First-principles data

Crystal, Space group, Theory, Reflectivity at 450 nm [%], Reflectivity at 550 nm [%], Reflectivity at 633 nm [%], Reflectivity at 650 nm [%]
Sc2Rh5Si, Pbam, r²SCAN, 56, 53, 51, 50